{"formula": "adsorbed CH₃CH₂CHCH₂ on Ru(101̄5)", "xc": "rev-vdW-DF2", "remark": "this method missed its lab check on binding energies", "harmonic Gibbs free energy of adsorption at 10 Pa and 200 °C [eV]": -0.69, "harmonic Gibbs free energy of adsorption at 10 Pa and 300 °C [eV]": -0.42, "harmonic Gibbs free energy of adsorption at 10 Pa and 400 °C [eV]": -0.14}
{"formula": "surface-bound HI on silicon-terminated NbSi₂(101̄2)", "xc": "r2SCAN+rVV10//rev-vdW-DF2", "remark": "the same calculation in rev-vdW-DF2 missed its lab check on binding energies", "harmonic Gibbs free energy of adsorption at 10 Pa and 200 °C [eV]": 0.69, "harmonic Gibbs free energy of adsorption at 10 Pa and 300 °C [eV]": 0.90, "harmonic Gibbs free energy of adsorption at 10 Pa and 400 °C [eV]": 1.12}
{"formula": "adsorbed AlCl on W(110)", "xc": "r2SCAN+rVV10//rev-vdW-DF2", "remark": "the same calculation in rev-vdW-DF2 missed its lab check on binding energies", "harmonic Gibbs free energy of adsorption at 10 Pa and 200 °C [eV]": -2.22, "harmonic Gibbs free energy of adsorption at 10 Pa and 300 °C [eV]": -1.99, "harmonic Gibbs free energy of adsorption at 10 Pa and 400 °C [eV]": -1.76}
{"formula": "adsorbed C₂H₄ on Al/Co-terminated CoAl(110)", "xc": "optB88-vdW//rev-vdW-DF2", "remark": "the same calculation in rev-vdW-DF2 missed its lab check on binding energies", "harmonic Gibbs free energy of adsorption at 10 Pa and 200 °C [eV]": -0.01, "harmonic Gibbs free energy of adsorption at 10 Pa and 300 °C [eV]": 0.24, "harmonic Gibbs free energy of adsorption at 10 Pa and 400 °C [eV]": 0.50}